Calculations on monoclinic HfO$_2$ (011) twin boundary, Y on Hf site (substitutional on Hf, 1.6 Å off the boundary plane, supercell charge -1, area per solute 1.13 nm²) with DFT-r2SCAN (remark: not checked against measurements; no finite-size charge correction; the two grains differ in potential) yield an energy change on moving the solute from a substitutional site in bulk HfO$_2$ to the segregation site of -0.93 eV.